Calculated properties

Calculations on a C atom (in C2H6Al; bonded to 3 H and Al; one of 2 alike) of reacted AlHMe2 (inserted into a surface Si-Si bond) on Si(100)-(2×1), with one H on each dimer atom (coverage 0.85 per nm²) with PBEsol ΔSCF on r2SCAN+rVV10 geometries (remark: not checked against measurements; other products may be lower) yield a core-level C 1s binding-energy shift (relative to C bonded to 3 H and Al in gaseous AlHMe2) of -1.67 eV. Calculations on Au in an interstitial position in beta-silicon nitride (in its lowest form at each charge) with DFT-r2SCAN (remark: not checked against measurements) yield a lowest principal value of the elastic dipole tensor for q = -1, EF = E_VBM (positive = expansive) of 7.4 eV, a middle of the three eigenvalues of the elastic dipole P, charge state q = -1, Fermi level pinned at the VBM, P > 0 for expansion of 9.3 eV and a most positive principal value of the elastic dipole tensor for charge state -1, Fermi level pinned at the VBM (positive for an expansive defect) of 9.3 eV. Calculations on a Si-site vacancy paired with substitutional F on the C site in 4H-silicon carbide (4H polytype, charge +2, spin 3/2, on the hexagonal site of Si and the quasi-cubic site of C, about Cs symmetry, nucleus: Si with 4 C at 1.84 to 1.89 Å, 1.84 Å from the atom with the most spin) with DD-PBE0 on HSE06 geometries (remark: a state with opposed spins is lower; not HSE06's ground state) yield a local spin population from Voronoi analysis of 0.014 electrons. Calculations on an unsupported 8-cation-layer HfO2 (001) slab cleaved from the monoclinic P21/c phase (in-plane lattice relaxed, with areas as cut, bare) with r2SCAN+rVV10 (remark: not checked against measurements; the k-mesh can miss a band edge) yield an average ionization potential of the two surfaces of 7.73 eV, an electron affinity averaged over both surfaces of 3.28 eV and a calculated E_gap (counting any surface states) of 4.46 eV. Calculations on a single Co adatom on Au(111) with transition-state theory on r2SCAN+rVV10 (remark: this method missed its lab check on barriers; only a scale, as the barrier is under 3 kT) yield a Γ_hop per path in the easiest direction at 250 °C of 3.1e+11 s⁻¹ and a Γ_hop per path in the easiest direction at 400 °C of 5.1e+11 s⁻¹. With r2SCAN+rVV10, we obtain for the reaction Al* + 3 F* + 2 HNMe2(g) → Al vacancy + AlF(NMe2)2(g) + 2 HF(g) at a top Al atom (originally bonded to 3 O and 3 F) on fluorinated α-Al2O3(0001), with 15.3 F per nm² (1.37 nm² cell) (remark: this method missed its lab check on which materials etch) an overall reaction energy per atom removed of 6.87 eV. Calculations on a Ga atom (bonded to 4 O; 3.38 Å from the defect) at interstitial H (charge -1; as a hydroxyl; nearest metals Ga at 2.4 Å, Zn at 2.5 Å, Zn at 2.6 Å, In at 2.7 Å and In at 2.8 Å) in amorphous InGaZnO4 (cooled at 3 K/ps) with DFT-r2SCAN (remark: not checked against measurements; a learned potential made the glass; metals trap two of the electrons, and in HSE06 such forms are almost never as stable as charge +1; includes a lasting rearrangement of the glass; without the cell's charged background, about 0.2 eV higher per unit of positive charge; with the core hole its sign may differ) yield an initial-state Ga 1s core-level binding energy shift relative to the Ga average in the defect-free film of 0.27 eV and a Ga 1s binding energy shift in the initial-state approximation, relative to the same atom without the defect of 0.27 eV. With DFT-r2SCAN, we obtain for rhombohedral (R3m) InGaZnO4 in which 6.25% of the In is replaced by Ta ([Ta] = 7.7×10²⁰ cm⁻³) (crystal with Ga and Zn in separate layers, periodic array of neutral dopants, at the undoped r2SCAN lattice, no spin-orbit coupling) (remark: not checked against measurements) a band velocity at the Fermi surface normalized to the undoped band's (corrected for the dopant array's band folding) of 0.94, an unfolded spectral weight at the Fermi level of 91 %, a Ta contribution to the band at the Fermi level of 4.6 % and a host band weight on the substitution site before doping (at the Fermi surface) of 1.6 %. With HSE06 (partly with r2SCAN force constants) + T-matrix and Boltzmann transport, we obtain for substitutional P on the O site in wurtzite beryllium oxide (charge -1, no free-carrier scattering, 1e20 defects/cm³, averaged over directions) (remark: the same calculation in r2SCAN missed its lab check on dopants that give free carriers; the defect's scattering is probably a little low; the change in the bonds probably reaches beyond the atoms calculated) a κph at room temperature for a 20 nm phonon-boundary scattering length of 42.7 W m-1 K-1, a κph at room temperature for a 100 nm phonon-boundary scattering length of 88.8 W m-1 K-1 and a κph at room temperature for a 1000 nm phonon-boundary scattering length of 142 W m-1 K-1. Calculations on the reaction HfCl4 → HfCl3* + Cl* at a full inhibitor layer of butylamine (bound by BuNH2 → C4H10N* + ½ H2; 6.1 per nm²), less one molecule per cell, on bare tungsten(110) (1.48 nm² cell, gas at 10 Pa) with transition-state theory on r2SCAN+rVV10 (remark: not checked against measurements; from a constrained structure, not a true saddle; the inhibitors move aside, over an unknown barrier; the top may be a constrained point on the way into the layer; with estimated vibrations) yield a log₁₀ of the Arrhenius prefactor for the surface reaction starting from the adsorbed state, in s⁻¹, at 250 °C of 12.1 and a log10 of the rate constant from the adsorbed state in s⁻¹ at 250 °C of -7.6. Calculations on SiCH3* → CH3* + Si* on Mo(110) precovered with 12.5 C/nm² (1.12 nm² cell) with harmonic transition-state theory on optB88-vdW//rev-vdW-DF2 (remark: the same calculation in rev-vdW-DF2 missed its lab check on clean surfaces' barriers; the surface itself rearranges; the layer rearranges into a lower form than its reference; an adsorbed state may be short-lived; the layer has a lower arrangement that the search missed; the barrier may be too high, as the path starts above the reactants' lowest state; counts from the reactant's rearranged layer; the top may be too high, as its layer is in a higher form than the reactant's; may include a further rebuilding of the surface; the barrier may be too low, as DFT didn't follow the whole path) yield a log10(k_rev/s⁻¹) at 300 °C, per site at unit coverages of -7.9. Calculations on a parallel bilayer of BN in Ab Ab stacking (at +1% biaxial strain, sites lettered from the bottom, anions in capitals) with rev-vdW-DF2 (remark: not checked against measurements; sensitive to the choice of valence shells) yield an energy relative to Ab Bc stacking of 26.97 meV per unit cell and an interlayer distance between facing atomic planes of 3.574 angstrom.